r²SCAN predicts that an O atom (bonded to 1 In and 2 Ga; 3.84 Å from the defect) at interstitial H (charge +1; as a hydroxyl; nearest metals Zn at 2.6 Å, Ga at 2.6 Å, Zn at 2.7 Å, In at 2.8 Å and In at 3.2 Å) in amorphous phase of InGaZnO₄ (3 K/ps quench) (remark: such values missed their lab check; a learned potential made the glass; includes a lasting rearrangement of the glass) has a ¹⁷O quadrupole coupling constant (C_Q) of 5.75 MHz and an asymmetry ηQ of the quadrupole coupling tensor of 0.50.

r2SCAN with semicore states gives an O atom (bonded to 2 Ga and 2 Zn at 1.85 to 2.46 Å) in amorphous Ga-Zn oxide (Ga:Zn = 1:1) (defect-free, quenched sample 1) (remark: such values missed their lab check; a learned potential made the glass) a ¹⁷O quadrupole coupling constant (C_Q) of -2.97 MHz.

LAK on r2SCAN geometries predicts that an O atom (bonded to 3 In and 1 Ga; 3.05 Å from the defect) at interstitial H (charge +1; as a hydroxyl; nearest metals Zn at 2.4 Å, In at 2.7 Å, Ga at 2.8 Å, In at 2.8 Å and Zn at 3.0 Å) in non-crystalline In–Ga–Zn oxide with [In]:[Ga]:[Zn] = 5:1:3 (remark: such values missed their lab check; a learned potential made the glass) has a ¹⁷O quadrupole coupling constant (C_Q) of 2.12 MHz.

r²SCAN gives an O atom (bonded to 3 In and 1 Ga; to 2 In and 1 Ga without the defect; 3.59 Å from the defect) at interstitial H (charge +1; as a hydroxyl; nearest metals Ga at 2.3 Å, In at 2.6 Å, In at 2.8 Å, In at 3.0 Å and In at 3.0 Å) in a-In-Ga-O (cation ratio In:Ga = 3:1) (remark: such values missed their lab check; a learned potential made the glass; the sign means little, as η is near 1) a ¹⁷O quadrupole coupling constant (C_Q) of 2.62 MHz and an asymmetry ηQ of the quadrupole coupling tensor of 0.91.

LAK on r2SCAN geometries predicts that an O atom (bonded to 4 Zn at 1.95 to 2.01 Å) in non-crystalline In–Ga–Zn oxide with [In]:[Ga]:[Zn] = 1:1:4 (non-defective cell, melt-quench realization 1) (remark: such values missed their lab check; a learned potential made the glass; the sign means little, as η is near 1) has a ¹⁷O quadrupole coupling constant (C_Q) of 2.32 MHz.

r²SCAN predicts that an O atom (bonded to 1 In, 1 Ga and 1 Zn; 3.25 Å from the defect) at an O vacancy (charge +2; the missing O was bonded to 1 In, 1 Ga and 1 Zn; nearest metals Ga at 2.1 Å, Zn at 2.1 Å, In at 2.3 Å, In at 3.7 Å and In at 3.8 Å) in non-crystalline In–Ga–Zn oxide with [In]:[Ga]:[Zn] = 2:1:1 (remark: such values missed their lab check; a learned potential made the glass) has a ¹⁷O quadrupole coupling constant (C_Q) of 5.66 MHz and an asymmetry ηQ of the quadrupole coupling tensor of 0.39.

HSE06 on r2SCAN geometries predicts that an O atom (bonded to 2 In, 1 Ga and 1 Zn; 3.93 Å from the defect) at interstitial H (charge -1; as a hydroxyl; nearest metals Ga at 2.4 Å, In at 2.5 Å, Ga at 2.8 Å, Ga at 2.9 Å and In at 3.0 Å) in amorphous In-Ga-Zn oxide (In:Ga:Zn = 1:2:1) (remark: such values missed their lab check; a learned potential made the glass; it may ionize in a larger cell; metals trap two of the electrons, and in HSE06 such forms are almost never as stable as charge +1; includes a lasting rearrangement of the glass) has a ¹⁷O quadrupole coupling constant (C_Q) of 3.72 MHz.

r²SCAN predicts that an O atom (bonded to 2 In, 1 Ga and 1 Zn; 3.76 Å from the defect) at an O vacancy holding one H (charge +1; as H on metal; the missing O was bonded to 2 In, 1 Ga and 1 Zn; nearest metals Ga at 1.9 Å, In at 2.4 Å, In at 2.5 Å, Zn at 2.6 Å and In at 3.4 Å) in non-crystalline In–Ga–Zn oxide with [In]:[Ga]:[Zn] = 3:1:1 (remark: such values missed their lab check; a learned potential made the glass) has a ¹⁷O quadrupole coupling constant (C_Q) of 2.46 MHz and an asymmetry ηQ of the quadrupole coupling tensor of 0.46.